Computed values

Crystal & Case & Functional & Remark & Result \\
\hline
aqueous [Zr(C$_{6}$H$_{5}$O$_{7}$)(H$_{2}$O)$_{5}$]⁺ ion & square antiprismatic, singlet, ligand bound by 1 alcohol O and 2 carboxyl O, protonated at carboxyl O; ligand, in any protonation state: citrate & ωB97M-V/SMD//B3LYP-D4 with no outer waters & - & HOMO energy level (E$_{HOMO}$) -9.853 eV; LUMO eigenvalue (state may have diffuse character) 0.464 eV; Gibbs energy of solvation in a continuum solvent -524.5 kJ/mol; dipole moment about the center of mass 28.20 D \\
the reaction Si2H6* → SiH3SiH2* + H* on Si-terminated MnP-type RhSi(011) (axes b < a < c) precovered with 4.4 PF3 per nm² & 1.58 nm² cell & RPBE//rev-vdW-DF2 & any barrier to entering the layer is left out & E$_{TS}$ relative to the gas-phase reactant 1.02 eV \\
AlN & aluminum-site molybdenum (Mo$_{Al}$), charge -1, spin 2, about C1 symmetry, nucleus: Al with 4 N at 1.82 to 1.90 Å, 3.19 Å from the atom with the most spin & PBEsol on HSE06 geometries & the isotropic part lacks core polarization & isotropic ²⁷Al HFCC 9.18 MHz; axial part b of the aluminum-27 hyperfine interaction (A∥ = A$_{iso}$ + 2b) -0.52 MHz \\
H-terminated Si(111) (one H per surface Si) after addition of 1.7 HF per nm² & recoil ejection of F from the surface, F bonded to 1 surface Si atom and 0.10 Å lower than the highest atom, initial velocity along the outward normal, 1.15 nm² supercell, T = 0 K & r2SCAN molecular dynamics & not checked against measurements; may be off, as the trajectory didn't conserve energy well & estimated outward kinetic energy E$_{k}$ retained by F$_{2}$(SiH) after ejection by a recoil of 4.324 eV 0.07 eV \\
a-HfO$_{2}$/a-In$_{3}$GaZn$_{2}$O$_{8}$ stack & O atom (bonded to 1 H at 1.00 Å, 1 Ga at 2.02 Å and 2 In at 2.18 to 2.44 Å; bonded to the added H; 3.0 Å into the amorphous In3GaZn2O8 from the interface) at an O vacancy with added 2 H (charge +4; 2.1 Å into the amorphous In3GaZn2O8 from the interface) in a stack & r2SCAN ΔSCF on HSE06 geometries & atoms' shifts narrowly missed their lab check; one small model of the interface; includes a wider rearrangement of the stack; the passivant doesn't stay bonded at the defect & ΔE$_{B}$(O 1s) relative to the same atom in the defect-free system 2.64 eV \\
beta-Ga$_{2}$O$_{3}$ & defect pair of gallium-site iron and gallium-site indium (Fe$_{Ga}$–In$_{Ga}$), charge 0, spin 5/2, on the Ga site with 6 O at a mean 2.00 Å and the Ga site with 6 O at a mean 2.00 Å, about C1 symmetry, nucleus: O with 2 Ga at 1.83 to 1.94 Å and 1 Fe at 1.95 Å, 1.95 Å from the atom with the most spin & HSE06 hybrid DFT & - & ¹⁷O isotropic hyperfine coupling constant -13.6 MHz; anisotropic part b of the ¹⁷O hyperfine interaction (A∥ = a$_{iso}$ + 2b) -2.60 MHz; ¹⁷O quadrupolar coupling constant C$_{Q}$ 4.21 MHz; η$_{Q}$ 0.81; site spin magnetisation (Voronoi-cell integration) 0.139 electrons; site-projected net spin of s character (PAW sphere) 0.008 electrons \\
bare monoclinic HfO2(-111) & Hf atom (in C4H12HfN2; bonded to 2 N, and to 3 O of the surface) of the adsorbed product of the step Hf(NMe2)3* → Hf(NMe2)2* + NMe2* (earlier: Hf(NMe2)4 dissociates at its bond to NMe2), coverage 0.76 per nm² & r2SCAN ΔSCF on r2SCAN+rVV10 geometries & its lab check passed, but had no case like this; its calibration, in a metal, may not carry over; the product may have lower forms; less sure for a transition metal in a compound & Hf 4f7/2 BE (vs. E$_{vac}$ of the adsorbate-free surface, one-point calibration to experiment) 20.81 eV \\
AlCl3 on Al3Ta(110) with Al termination and an I precoverage of 5.7 per nm² & lateral cell area: 1.4 nm² & rev-vdW-DF2 & - & q$_{Bader}$(ads) -0.14 e; adsorption-induced work function shift Δφ 0.47 eV; top harmonic vibrational frequency of the adsorbed species 559 cm^-1 \\
adsorbate-free Ge(100) reconstructed p(2×2) with buckled dimers & reaction MeOH → OMe* + H* (dissociative adsorption), surface supercell of 1.28 nm² & transition-state theory on HSE06-D3(BJ)//r2SCAN+rVV10 & r2SCAN+rVV10 missed its lab check on barriers & log10 r (r in s⁻¹ per free site), from the gas phase at 1 Torr and 100 °C -0.8; log10 r (r in s⁻¹ per free site), from the gas phase at 1 Torr and 200 °C -0.5; log10 r (r in s⁻¹ per free site), from the gas phase at 1 Torr and 300 °C -0.2; log10 r (r in s⁻¹ per free site), from the gas phase at 1 Torr and 400 °C 0.0; log10 k (s⁻¹) for barrier crossing from the adsorbed state, 100 °C 0.9; log10 k (s⁻¹) for barrier crossing from the adsorbed state, 200 °C 3.3 \\
hydroxylated α-cristobalite SiO$_{2}$(101) (single silanols, 4.9 OH/nm²) & reaction O-W(NtBu)2(NMe2)* + H2O → O-W(NtBu)(NHtBu)(NMe2)(OH)* (addition across a double bond; following O-H* + W(NtBu)2(NMe2)2 → O-W(NtBu)2(NMe2)* + HNMe2; the grafted W is bonded to one O of the surface), simulation cell of area 1.63 nm² & transition-state theory on rev-vdW-DF2//r2SCAN+rVV10 & not checked against measurements & log10 of the barrier-crossing rate in s⁻¹ per vacant site from the gas phase at 200 °C and 1 Torr 4.6; log10 of the barrier-crossing rate in s⁻¹ per vacant site from the gas phase at 300 °C and 1 Torr 4.1; log10 of the barrier-crossing rate in s⁻¹ per vacant site from the gas phase at 400 °C and 1 Torr 3.8; log10 k for the surface reaction of the adsorbed reactant (k in s⁻¹, 100 °C) 7.5; log10 k for the surface reaction of the adsorbed reactant (k in s⁻¹, 200 °C) 8.5; log10 k for the surface reaction of the adsorbed reactant (k in s⁻¹, 300 °C) 9.2 \\
wurtzite-structure AlN containing 12.5 at.% gallium and 12.5 at.% yttrium relative to total cations & zero pressure, single Al$_{36}$Ga$_{6}$Y$_{6}$N$_{48}$ SQS realization, lowest switching path found with all atoms free to move independently, 48 f.u. & r2SCAN meta-GGA & not checked against measurements & barrier height for polarization switching 65.9 meV per formula unit \\
intermediate of the gas-phase silylation Ta((CH3)3CN)(N(CH3)2)3 + SiHCl3 → Ta((CH3)3CN)(N(CH3)2)2(SiCl3) + HN(CH3)2 & multiplicity = 1, with the newly formed H-N bond, the pre-existing Ta-N bond and no other reacting bond & ωB97X-D3(BJ) & - & r(Ta–N) of the scissile bond 2.40 Å; MBO of the Ta–N bond that breaks in the reaction 0.34; r(H–Si) of the scissile bond 3.18 Å; MBO of the H–Si bond that breaks in the reaction 0.00; Ta-Si bond distance (bond that forms during the reaction) 3.80 Å; Mayer bond order (MBO) of the Ta–Si bond created during the reaction 0.00 \\
a 4-atom Ta cluster on bare TaC(100) & lowest form found, unreacted with the surface & RPBE & the same calculation in r2SCAN+rVV10 missed its lab check; the intact adatom is only metastable & energy gain per atom on clustering of isolated adatoms (positive if clustering is favorable) 1.71 eV \\
Si-H/NH-terminated β-Si$_{3}$N$_{4}$(0001) at 6.0 and 6.0 nm⁻² respectively & etch step (*N)2(*NH)SiH + HCl(g) → (*N)(*NH)SiHCl + *NH (HCl breaking the Si-N back bond (to *N)), in-plane cell area of 1.50 nm² & HSE06-D3(BJ)//r2SCAN+rVV10 with a CCSD(T) cluster correction & not checked against measurements & pre-reaction adsorption energy (negative = favorable) -0.28 eV; reaction energy from separated reactants to product 0.98 eV \\
AlH(CH$_{3}$)$_{2}$ adsorbed on the Al-terminated NiAl(100) surface & - & rev-vdW-DF2 & some starts fell apart, so it may be short-lived & ΔE$_{ZPE}$ upon adsorption 0.04 eV; q$_{Bader}$(ads) -0.95 e; ΔΦ$_{ads}$ at an area of 1.0 nm² per adsorbate -0.09 eV; top harmonic vibrational frequency of the adsorbed species 3012 cm^-1 \\
second transition state in the aqueous cleavage of the Si-N bond of Si(NH2)2-NH in the ring Si(NH2)2NH(SiH2NH) (a cluster model of silicon nitride) by water (helped by H3PO4) & 3 further explicit waters, etchant at 1 mol/L, associative path; at this point: H transfer & B3LYP-D4/C-PCM & - & Si–N_LG distance (LG: leaving group) 1.852 Å; magnitude of the imaginary frequency ν‡ 321 cm^-1 \\